crystal; symmetry; method; result
Sr5CaAg2; Immm; r²SCAN; "silver 4d occupation number per atom 9.9; band center ε_4d − E_F of occupied Ag states -5.15 eV"
holmium gallium sulfide (Ho3GaS6); #36; r²SCAN; "holmium 5d occupation number per atom 1.8; gallium 4s occupation number per atom 0.9; gallium 4s band centre (filled states only, valence band top at zero) -7.65 eV; gallium 4p occupation number per atom 1.7; sulfur 3p occupation number per atom 4.7; sulfur 3p band centre (filled states only, valence band top at zero) -2.08 eV"
Rh2Ge3; C2/m; r²SCAN; "rhodium 4d occupation number per atom 8.4; band center ε_4d − E_F of occupied Rh states -2.98 eV; germanium 4s occupation number per atom 1.5; band center ε_4s − E_F of occupied Ge states -8.68 eV; germanium 4p occupation number per atom 2.5; band center ε_4p − E_F of occupied Ge states -3.65 eV"
zirconium titanium antimonide (ZrTiSb); #62; r²SCAN; "zirconium 4d occupation number per atom 3.3; band center ε_4d − E_F of occupied Zr states -2.01 eV; titanium 3d occupation number per atom 3.0; band center ε_3d − E_F of occupied Ti states -1.42 eV; antimony 5s occupation number per atom 1.5; band center ε_5s − E_F of occupied Sb states -10.48 eV"
intermetallic Y2Cu3AgAl4; #115; r²SCAN; "yttrium 4d occupation number per atom 2.2; band center ε_4d − E_F of occupied Y states -2.04 eV; copper 3d occupation number per atom 9.7; band center ε_3d − E_F of occupied Cu states -3.52 eV; silver 4d occupation number per atom 9.7; band center ε_4d − E_F of occupied Ag states -5.77 eV"
strontium germanide (Sr5Ge4); #62; r²SCAN; "germanium 4s occupation number per atom 1.6; band center ε_4s − E_F of occupied Ge states -7.67 eV; germanium 4p occupation number per atom 3.8; band center ε_4p − E_F of occupied Ge states -1.41 eV"
ordered MgBr0.5Cl1.5; #166; r2SCAN+rVV10; "bromine 4p occupation number per atom 5.7; bromine 4p band centre (filled states only, valence band top at zero) -0.98 eV; chlorine 3p occupation number per atom 5.7; chlorine 3p band centre (filled states only, valence band top at zero) -1.78 eV"
intermetallic LaYGaAl; #38; r²SCAN; "lanthanum 5d occupation number per atom 2.2; band center ε_5d − E_F of occupied La states -1.43 eV; lanthanum 4f occupation number per atom 0.1; band center ε_4f − E_F of occupied La states -0.93 eV; yttrium 4d occupation number per atom 1.8; band center ε_4d − E_F of occupied Y states -1.32 eV"
strontium palladium gallium arsenide (SrPd2GaAs); #129; r²SCAN; "palladium 4d occupation number per atom 9.3; band center ε_4d − E_F of occupied Pd states -3.32 eV; gallium 4s occupation number per atom 1.3; band center ε_4s − E_F of occupied Ga states -6.36 eV; gallium 4p occupation number per atom 2.2; band center ε_4p − E_F of occupied Ga states -2.85 eV"
calcium magnesium nitride (Ca2MgN2); #14; r²SCAN; "nitrogen 2p occupation number per atom 4.9; nitrogen 2p band centre (filled states only, valence band top at zero) -1.03 eV"
Ti3Co4Ge2Si2; #71; r²SCAN; "germanium 4p occupation number per atom 3.2; band center ε_4p − E_F of occupied Ge states -3.59 eV; silicon 3p occupation number per atom 3.1; band center ε_3p − E_F of occupied Si states -4.08 eV"
intermetallic MoZn5; #65; r²SCAN; "molybdenum 4d occupation number per atom 6.3; band center ε_4d − E_F of occupied Mo states -2.11 eV; zinc 3d occupation number per atom 10; band center ε_3d − E_F of occupied Zn states -7.75 eV"